monoclinic MgZrTa2O8 (P2, monoclinic), neutral H in an interstitial position (H_i), supercell of 24 atoms by DFT-r2SCAN → largest shift of a host atom 0.187 Å
tetragonal Ir2AuZn3 (P4/mmm, tetragonal), (110) facet, 8.7 Å thin film by DFT-HSE06 → calculated band gap 0.00 eV
Hf5MoN6 (P-6m2), neutral N vacancy (site 2 of 3), 48-atom cell by DFT-r2SCAN → mean outward shift of the defect site's first shell of neighbours 0.017 Å, largest shift of a host atom 0.055 Å
orthorhombic Ta13Mo3 (Amm2, orthorhombic), neutral He in an interstitial position (He_i), supercell of 32 atoms by DFT-HSE06 → density of states within about 0.4 eV of the Fermi level 0.826 states/eV per atom